Calculated properties

crystal	space group	functional	result
Rb2HgO2	I4/mmm, No. 139	r2SCAN	zz component of the Hg electric-field-gradient tensor in its principal axis system -80.7 ×10²¹ V/m²; quadrupole asymmetry parameter for mercury 0.00
Mg3Au	P-3c1	r2SCAN	zz component of the Au electric-field-gradient tensor in its principal axis system -6.90 ×10²¹ V/m²; quadrupole asymmetry parameter for gold 0.50; magnitude of CQ(Au) 91.3 MHz; highest NQR transition frequency for Au 47.5 MHz
WPd6Pt	Amm2	r2SCAN	zz component of the Pt electric-field-gradient tensor in its principal axis system 6.93 ×10²¹ V/m²; quadrupole asymmetry parameter for platinum 0.94
HgN2I2	C2/m, No. 12	r²SCAN+rVV10	zz component of the Hg electric-field-gradient tensor in its principal axis system 10.2 ×10²¹ V/m²; quadrupole asymmetry parameter for mercury 0.00; magnitude of CQ(Hg) 95.0 MHz; highest NQR transition frequency for Hg 47.5 MHz